| Compound | Space group | System | Method | Remark | Result |
|---|---|---|---|---|---|
| Na7Bi2Nb5O21 | R3 | - | HSE06 | - | calculated E_g 3.14 eV |
| Ni2CoO6 | Pnnm | - | r2SCAN | - | D_calc 5.90 g cm⁻³; energy above the convex hull of competing phases 80 meV/atom; cohesive energy (E_coh) 4.34 eV/atom; DOS(E_F) 0.27 per eV per atom |
| (100) Cd3Sb2O6 surface | Pbam | - | r2SCAN | - | surface formation energy 0.45 J/m² |
| FeWN2 | P6_3mc | - | r2SCAN | - | B_0 299 GPa |
| (012) ScNiCu2 surface | Pmmn | treated as non-magnetic | r2SCAN | - | vacuum work function 4.05 eV |
| Ca5Ge2Po2 | I4_1/acd | - | r2SCAN | - | magnetic moment 0.00 μB/atom |
| CuOsO4 | Cmmm | - | HSE06 | - | largest site-resolved magnetic moment 0.74 μB; μ_0M 0.00 T; energetic preference for ferromagnetism over the lowest-lying alternative ordering -6 meV per magnetic atom |
| monoclinic cobalt metagermanate | - | - | r2SCAN+U | - | calculated min. direct gap 2.15 eV |
| Sr4NiPd3B4N4 | Pm | - | r2SCAN | - | surface energy of the most stable facet and termination 0.58 J/m²; WF of the most easily formed facet in its most stable termination 3.11 eV |
| PbWTe3 | P-1 | - | r2SCAN+rVV10 | - | area-weighted mean surface energy from the Wulff construction 0.35 J/m²; largest {hkl} Wulff area fraction 51 %; flatness of the Wulff polyhedron 2.42; elongation of the Wulff shape 1.1; formation energy ΔE_f for a 5 nm crystallite -0.132 eV/atom |
| CaPt6Hg3B2 | P6/mmm | face: (0 0 1) | a learned potential, on slabs that it relaxed and DFT didn't | - | weighted surface energy ⟨γ⟩ from the Wulff construction (slabs optimised with an ML potential, not with DFT) 1.52 J/m²; relative area of the predominant {hkl} family on the equilibrium crystal shape (ECS), from MLIP-optimized slabs without DFT reoptimization 31 %; equilibrium morphology flatness from MLFF-optimised slabs without DFT re-optimisation 1.07; elongation of the equilibrium crystal shape from slabs relaxed with a machine-learned potential rather than DFT 1; Wulff shape sphericity (MLIP-relaxed slabs, no DFT relaxation) 0.97; proportion of the equilibrium habit covered by {001} faces, based on MLP-relaxed slabs without DFT re-relaxation 18 % |
| (201) BaCuAl surface | P2_13 | - | r2SCAN | - | vacuum work function 2.88 eV |
| Be3Ge2SiAs6 | Fdd2 | hydrogen interstitial | the study of a defect (r2SCAN+rVV10, against HSE06's band edges) | - | ΔE_f of the defect at midgap under optimal growth conditions for its formation 2.15 eV |
| Hg3Pb | Cmcm | - | r2SCAN | - | mean atomic volume 29.3 Å³ per atom |
| 3R-tantalum carbosulfide | - | - | r2SCAN | - | mean atomic volume 16.3 Å³ per atom |
| (010) Tl2HgCdInTa3O14 surface | C2/c | - | r2SCAN | from the mean of two faces 0.6 eV apart; a learned potential puts a cut that couldn't be used 0.16 J/m² lower | semilocal IP 7.49 eV; χ (semilocal DFT) 6.29 eV |
| CaSi2S5 | C2/m | - | r2SCAN | - | D_calc 1.97 g cm⁻³; cohesive energy (E_coh) 4.42 eV/atom |
| BaCaZr2O6 | Pmn2_1 | vacancy on the oxygen sublattice | the study of a defect (r2SCAN, against HSE06's band edges) | - | mid-gap defect formation enthalpy ΔH_f(V_O) under extreme oxygen-poor growth conditions -1.60 eV |
| CsLa2PS2 | P-3m1 | - | r2SCAN+rVV10 | - | shear modulus 28 GPa; E 71 GPa |
| LuY3Ti4O14 | C2/c | - | r2SCAN | - | mean atomic volume 11.6 Å³ per atom |
| Er8AuAl7O24 | P-1 | - | r2SCAN0 | - | D_calc 8.56 g cm⁻³; energy above the convex hull of competing phases 81 meV/atom |
| Hf3Cu2Ga | Fd-3m | - | r2SCAN | - | mean atomic volume 16.9 Å³ per atom |
| (001) V3AuC2 surface | P2/m | - | r2SCAN | - | vacuum work function 4.53 eV |
| (105) CaRh2Si2 surface | I4/mmm | - | r2SCAN | - | surface formation energy 1.46 J/m² |
| Ni3MnO4 | I4/mmm | gap: HSE06, wavelength: 589, thickness: 500 | r2SCAN+U | - | calculated Kane energy parameter of the lowest vertical band-to-band transition 0.00 eV |
| Sr6Mn2TiGe3O18 | P4mm | - | r2SCAN | - | shear modulus 130 GPa; E 319 GPa |
| Li2ScHfN3 | R3m | - | r2SCANh | - | mean atomic volume 10.3 Å³ per atom |
| Ti14W4B4C17 | R-3m | - | PBEsol | - | mean atomic volume 9.7 Å³ per atom |
| Zn5SnS6 | C2/m | - | r2SCAN+rVV10 | - | mean atomic volume 20.5 Å³ per atom |
| (100) Ni2AlO4 surface | Fd-3m | - | r2SCAN | - | vacuum work function 5.59 eV |
| NiZn10Si9P20 | I-4 | - | r2SCAN | - | E_form -0.35 eV/atom |
| Fe2VAl | P-3m1 | - | r2SCAN | - | B_0 236 GPa |